Calculated properties

According to r2SCAN meta-GGA, an H-occupied O vacancy in amorphous In-Ge oxide with In:Ge = 5:1 (q = +1, H–In = 1.88 and 1.99 Å, nearest O at 2.68 Å from H) (remark: a learned potential made the glass; this method's wavenumbers just missed their lab check) has a wavenumber of the stiffest harmonic H mode of 1372 cm-1 and a Bader charge of H of -0.45 e.
According to r2SCAN meta-GGA, single hydrogen atom at an oxygen vacancy site in amorphous In-Ga-Zn oxide, cation ratio In:Ga:Zn = 10:1:1 (q = -1, H–In = 1.74 Å, nearest O at 2.71 Å from H) (remark: a learned potential made the glass; this method's wavenumbers just missed their lab check) has a wavenumber of the stiffest harmonic H mode of 1722 cm-1 and a Bader charge of H of -0.36 e.